At the PBEsol ΔSCF on r2SCAN+rVV10 geometries level, a C atom (in C7H10Ru; bonded to 3 H and C) of the adsorbed product of the step Si-H* + Ru(EtCp)(dmpd) → Si-Ru(EtCp)* + Hdmpd (dmpd = 2,4-dimethylpentadienyl) on Si(100)-(2×1), with one H on each dimer atom (coverage 0.85 per nm²) (remark: not checked against measurements; the product may have lower forms) shows a core-level C 1s binding-energy shift (relative to C bonded to 3 H and C in gaseous Ru(EtCp)(dmpd), 1.52 Å from its heavy neighbour) of -0.62 eV.
According to r2SCAN + T-matrix and Boltzmann transport, a Mo atom occupying a Ga lattice site (MoGa) in gallium arsenide (GaAs) (defects of charge -1 at 1×10²⁰ cm⁻³, 300 K, single-mode relaxation time approximation, no scattering by free electrons or holes) (remark: this method missed its lab check on dopants that give free carriers; the defect's scattering is probably a little low; the change in the bonds probably reaches beyond the atoms calculated) has a phonon frequency at 50% thermal conductivity accumulation of 1.7 THz and a phonon mean free path (MFP) at which cumulative κ reaches 50% of the total of 200 nm.
According to transition-state theory on r2SCAN+rVV10, MoF6 adsorbed on a full inhibitor layer of aniline (bound by aniline → C6H6N* + ½ H2; 2.0 per nm²) on clean W(110) (1.48 nm² of surface per supercell) (remark: not checked against measurements; with estimated vibrations) has an E_a(molecular desorption, 400 °C) in the Arrhenius rate law of 4.46 eV, a log10(A_des / s⁻¹) for molecular desorption at 400 °C of 16.6, a log10 k_des (k_des in s⁻¹) for desorption of the intact molecule at 250 °C of -26.4, a log10 k_des (k_des in s⁻¹) for desorption of the intact molecule at 400 °C of -16.8 and a log10 k_des (k_des in s⁻¹) for desorption of the intact molecule at 550 °C of -10.8.
At the DFT-PBEsol level, Ga migration by the interstitial mechanism in diamond-cubic Ge in Fd-3m (path: the lowest for long-range travel, charge +1) shows a barrier height for migration of 1.07 eV.